## AsTe3 (space group Cmmm)
r2SCAN+rVV10 results
electron occupation of the 4s subshell per arsenic atom: 1.9
centre of gravity of the occupied As 4s states with respect to the Fermi energy: -10.74 eV
electron occupation of the 4p subshell per arsenic atom: 3.2
centre of gravity of the occupied As 4p states with respect to the Fermi energy: -3.49 eV
electron occupation of the 5s subshell per tellurium atom: 1.9
centre of gravity of the occupied Te 5s states with respect to the Fermi energy: -11.68 eV

## rhombohedral MnCrTi(PO4)3 (space group R3c)
r2SCAN+U results
electron occupation of the 3p subshell per phosphorus atom: 1.0
band center ε_3p − E_VBM of occupied P states: -6.02 eV
electron occupation of the 2p subshell per oxygen atom: 5.0
band center ε_2p − E_VBM of occupied O states: -3.80 eV

## Mg2CoN2 (space group C2/m)
DFT (r2SCAN) results
electron occupation of the 3d subshell per cobalt atom: 7.4
band center ε_3d − E_VBM of occupied Co states: -2.48 eV
electron occupation of the 2p subshell per nitrogen atom: 4.8
band center ε_2p − E_VBM of occupied N states: -3.37 eV

## La7Co2Ga2 (space group Cmmm)
DFT (r2SCAN) results
electron occupation of the 4s subshell per gallium atom: 1.2
centre of gravity of the occupied Ga 4s states with respect to the Fermi energy: -5.97 eV
electron occupation of the 4p subshell per gallium atom: 2.2
centre of gravity of the occupied Ga 4p states with respect to the Fermi energy: -1.50 eV

## orthorhombic Y2ZnAs (space group Amm2)
DFT (r2SCAN) results
electron occupation of the 4p subshell per arsenic atom: 4.0
centre of gravity of the occupied As 4p states with respect to the Fermi energy: -3.48 eV

## monoclinic NaFe(SO4)F·2H2O (space group P2_1/m)
r2SCAN+U results
electron occupation of the 3d subshell per iron atom: 6.2
band center ε_3d − E_VBM of occupied Fe states: -3.18 eV
electron occupation of the 1s subshell per hydrogen atom: 0.4
band center ε_1s − E_VBM of occupied H states: -9.11 eV
electron occupation of the 3p subshell per sulfur atom: 1.2
band center ε_3p − E_VBM of occupied S states: -7.76 eV

## cubic double perovskite Sr2CrReO6
r2SCAN+U results
electron occupation of the 3d subshell per chromium atom: 4.1
centre of gravity of the occupied Cr 3d states with respect to the Fermi energy: -3.87 eV
electron occupation of the 5d subshell per rhenium atom: 4.4
centre of gravity of the occupied Re 5d states with respect to the Fermi energy: -5.33 eV
electron occupation of the 2p subshell per oxygen atom: 5.1
centre of gravity of the occupied O 2p states with respect to the Fermi energy: -4.95 eV

## rhombohedral Ba2CuAu6Ge (space group R-3m)
DFT (r2SCAN) results
electron occupation of the 5p subshell per barium atom: 6.0
centre of gravity of the occupied Ba 5p states with respect to the Fermi energy: -14.27 eV
electron occupation of the 3d subshell per copper atom: 9.8
centre of gravity of the occupied Cu 3d states with respect to the Fermi energy: -2.85 eV
electron occupation of the 5d subshell per gold atom: 9.8
centre of gravity of the occupied Au 5d states with respect to the Fermi energy: -4.69 eV

## orthorhombic La3Ge5 (space group Fdd2)
DFT (r2SCAN) results
electron occupation of the 4p subshell per germanium atom: 2.7
centre of gravity of the occupied Ge 4p states with respect to the Fermi energy: -2.75 eV

## Ce3PdPt2Sn3 (space group P-62m)
DFT (r2SCAN) results
electron occupation of the 5d subshell per cerium atom: 2.2
centre of gravity of the occupied Ce 5d states with respect to the Fermi energy: -2.86 eV
electron occupation of the 4f subshell per cerium atom: 1.2
centre of gravity of the occupied Ce 4f states with respect to the Fermi energy: -0.35 eV
electron occupation of the 4d subshell per palladium atom: 9.2
centre of gravity of the occupied Pd 4d states with respect to the Fermi energy: -3.79 eV

## triclinic P2N7H12Cl (space group P-1)
r2SCAN+rVV10 results
electron occupation of the 3p subshell per phosphorus atom: 1.5
band center ε_3p − E_VBM of occupied P states: -6.19 eV
electron occupation of the 2p subshell per nitrogen atom: 4.4
band center ε_2p − E_VBM of occupied N states: -4.14 eV
electron occupation of the 1s subshell per hydrogen atom: 0.5
band center ε_1s − E_VBM of occupied H states: -6.68 eV

## tetragonal Ba2Pd4ZnAs3 (space group P-4m2)
DFT (r2SCAN) results
electron occupation of the 4s subshell per arsenic atom: 1.7
centre of gravity of the occupied As 4s states with respect to the Fermi energy: -11.15 eV
electron occupation of the 4p subshell per arsenic atom: 4.0
centre of gravity of the occupied As 4p states with respect to the Fermi energy: -3.25 eV

## orthorhombic ScTa2C3 (space group Immm)
DFT (r2SCAN) results
electron occupation of the 3d subshell per scandium atom: 1.9
electron occupation of the 5d subshell per tantalum atom: 3.6
electron occupation of the 2p subshell per carbon atom: 3.4
centre of gravity of the occupied C 2p states with respect to the Fermi energy: -3.86 eV

## BiCuPdTe3 (space group P212121)
r2SCAN+rVV10 results
electron occupation of the 4d subshell per palladium atom: 9.3
band center ε_4d − E_VBM of occupied Pd states: -3.09 eV
electron occupation of the 5s subshell per tellurium atom: 1.8
band center ε_5s − E_VBM of occupied Te states: -11.34 eV
electron occupation of the 5p subshell per tellurium atom: 4.3
band center ε_5p − E_VBM of occupied Te states: -2.95 eV

## trigonal CdPtSbO6 (space group P-31c)
DFT (r2SCAN) results
electron occupation of the 4d subshell per cadmium atom: 9.9
centre of gravity of the occupied Cd 4d states with respect to the Fermi energy: -6.45 eV
electron occupation of the 5d subshell per platinum atom: 7.4
centre of gravity of the occupied Pt 5d states with respect to the Fermi energy: -4.21 eV
electron occupation of the 5s subshell per antimony atom: 0.7
centre of gravity of the occupied Sb 5s states with respect to the Fermi energy: -8.11 eV

## rhombohedral GdOF
DFT (r2SCAN) results
electron occupation of the 5d subshell per gadolinium atom: 1.1
band center ε_5d − E_VBM of occupied Gd states: -2.49 eV
electron occupation of the 4f subshell per gadolinium atom: 7.1
band center ε_4f − E_VBM of occupied Gd states: -1.96 eV
electron occupation of the 2p subshell per oxygen atom: 4.9
band center ε_2p − E_VBM of occupied O states: -1.19 eV

## cubic LiCe(BH4)3Cl (space group I-43m)
DFT (r2SCAN) results
electron occupation of the 5d subshell per cerium atom: 1.6
electron occupation of the 4f subshell per cerium atom: 1.2
band center ε_4f − E_VBM of occupied Ce states: -0.34 eV
electron occupation of the 2p subshell per boron atom: 2.7
band center ε_2p − E_VBM of occupied B states: -3.63 eV
electron occupation of the 1s subshell per hydrogen atom: 0.9

## rhombohedral CsRb3K4Br8 (space group R-3m)
r2SCAN+rVV10 results
electron occupation of the 5p subshell per cesium atom: 6.0
band center ε_5p − E_VBM of occupied Cs states: -6.19 eV
electron occupation of the 4p subshell per rubidium atom: 6.0
band center ε_4p − E_VBM of occupied Rb states: -8.83 eV
electron occupation of the 3p subshell per potassium atom: 6.0
band center ε_3p − E_VBM of occupied K states: -11.45 eV

## tetragonal La2Pt4In3Ge (space group P-4m2)
DFT (r2SCAN) results
electron occupation of the 5d subshell per lanthanum atom: 1.9
centre of gravity of the occupied La 5d states with respect to the Fermi energy: -2.53 eV
electron occupation of the 4f subshell per lanthanum atom: 0.2
centre of gravity of the occupied La 4f states with respect to the Fermi energy: -1.84 eV
electron occupation of the 5d subshell per platinum atom: 9.0
centre of gravity of the occupied Pt 5d states with respect to the Fermi energy: -3.30 eV

## monoclinic BaVS3 (space group Cc)
DFT (r2SCAN) results
electron occupation of the 5p subshell per barium atom: 6.0
band center ε_5p − E_VBM of occupied Ba states: -13.00 eV
electron occupation of the 3d subshell per vanadium atom: 3.7
band center ε_3d − E_VBM of occupied V states: -2.57 eV
electron occupation of the 3p subshell per sulfur atom: 4.8
band center ε_3p − E_VBM of occupied S states: -2.82 eV

## C10H10ClN3O2S (space group P-1)
r2SCAN+rVV10 results
electron occupation of the 2p subshell per nitrogen atom: 2.9
band center ε_2p − E_VBM of occupied N states: -5.55 eV
electron occupation of the 3p subshell per sulfur atom: 3.8
band center ε_3p − E_VBM of occupied S states: -3.15 eV
electron occupation of the 3p subshell per chlorine atom: 5.2
band center ε_3p − E_VBM of occupied Cl states: -2.81 eV

## triclinic AlC3N3Cl6 (space group P-1)
r2SCAN+rVV10 results
electron occupation of the 3p subshell per aluminum atom: 0.9
band center ε_3p − E_VBM of occupied Al states: -2.57 eV
electron occupation of the 2p subshell per carbon atom: 1.9
band center ε_2p − E_VBM of occupied C states: -6.31 eV
electron occupation of the 2p subshell per nitrogen atom: 3.7
band center ε_2p − E_VBM of occupied N states: -4.57 eV

## triclinic Cr4OF11 (space group P1)
r2SCAN+U results
electron occupation of the 3d subshell per chromium atom: 3.8
band center ε_3d − E_VBM of occupied Cr states: -2.86 eV
electron occupation of the 2p subshell per oxygen atom: 4.6
band center ε_2p − E_VBM of occupied O states: -3.30 eV
electron occupation of the 2p subshell per fluorine atom: 5.6
band center ε_2p − E_VBM of occupied F states: -4.37 eV

## monoclinic BaPdSn (space group P2_1/c)
DFT (r2SCAN) results
electron occupation of the 5p subshell per barium atom: 6.0
centre of gravity of the occupied Ba 5p states with respect to the Fermi energy: -13.95 eV
electron occupation of the 4d subshell per palladium atom: 9.5
centre of gravity of the occupied Pd 4d states with respect to the Fermi energy: -3.08 eV
electron occupation of the 5s subshell per tin atom: 1.6
centre of gravity of the occupied Sn 5s states with respect to the Fermi energy: -7.28 eV

## orthorhombic RhPdGe2 (space group Pmn2_1)
DFT (r2SCAN) results
electron occupation of the 4p subshell per germanium atom: 2.6
centre of gravity of the occupied Ge 4p states with respect to the Fermi energy: -3.87 eV

## triclinic C14H12Cl2OS (space group P1)
r2SCAN+rVV10 results
electron occupation of the 2p subshell per carbon atom: 2.8
band center ε_2p − E_VBM of occupied C states: -4.49 eV
electron occupation of the 1s subshell per hydrogen atom: 0.7
band center ε_1s − E_VBM of occupied H states: -5.45 eV
electron occupation of the 2p subshell per oxygen atom: 4.8
band center ε_2p − E_VBM of occupied O states: -2.77 eV

## monoclinic LaPd3Ga9 (space group C2/m)
DFT (r2SCAN) results
electron occupation of the 4s subshell per gallium atom: 1.1
centre of gravity of the occupied Ga 4s states with respect to the Fermi energy: -6.50 eV
electron occupation of the 4p subshell per gallium atom: 2.0
centre of gravity of the occupied Ga 4p states with respect to the Fermi energy: -4.19 eV

## orthorhombic Tm2NiSn6 (space group Cmmm)
DFT (r2SCAN) results
electron occupation of the 5p subshell per tin atom: 2.7
centre of gravity of the occupied Sn 5p states with respect to the Fermi energy: -3.16 eV

## monoclinic TiNbIn (space group C2/m)
DFT (r2SCAN) results
electron occupation of the 3d subshell per titanium atom: 2.8
centre of gravity of the occupied Ti 3d states with respect to the Fermi energy: -1.17 eV
electron occupation of the 4d subshell per niobium atom: 4.4
centre of gravity of the occupied Nb 4d states with respect to the Fermi energy: -1.48 eV
electron occupation of the 5s subshell per indium atom: 1.1
centre of gravity of the occupied In 5s states with respect to the Fermi energy: -5.84 eV

## trigonal CaAlSi2 (space group P-3m1)
DFT (r2SCAN) results
electron occupation of the 3p subshell per aluminum atom: 2.0
centre of gravity of the occupied Al 3p states with respect to the Fermi energy: -4.65 eV
electron occupation of the 3p subshell per silicon atom: 3.4
centre of gravity of the occupied Si 3p states with respect to the Fermi energy: -3.12 eV

## Mg3MnCo2 (space group Fd-3m)
DFT (r2SCAN) results
electron occupation of the 3d subshell per manganese atom: 5.8
centre of gravity of the occupied Mn 3d states with respect to the Fermi energy: -2.62 eV
electron occupation of the 3d subshell per cobalt atom: 8.0
centre of gravity of the occupied Co 3d states with respect to the Fermi energy: -2.12 eV

## MoRh4Pt3 (space group I4/mmm)
DFT (r2SCAN) results
electron occupation of the 4d subshell per molybdenum atom: 5.0
centre of gravity of the occupied Mo 4d states with respect to the Fermi energy: -3.67 eV
electron occupation of the 4d subshell per rhodium atom: 8.2
centre of gravity of the occupied Rh 4d states with respect to the Fermi energy: -3.05 eV
electron occupation of the 5d subshell per platinum atom: 8.8
centre of gravity of the occupied Pt 5d states with respect to the Fermi energy: -3.96 eV